According to PBEsol, intermetallic CeAl4 in I4/mmm, #139 has a largest spin moment on one atom of 0.521 μB.
At the PBEsol level, MoNiSi2 in P21 shows a density of states within about 0.2 eV of the Fermi level of 0.397 states/eV per atom.